cubic Y2O3 [Ia-3], F on O's site next to a vacancy of O, charge +1, atom: Y with 4 O at 2.22 to 2.30 Å and 1 F at 2.35 Å, 2.3 Å from the defect | r²SCAN | Bader charge of Y (ground state) 1.38 e | change in the Bader charge of Y (from the perfect crystal) -0.82 e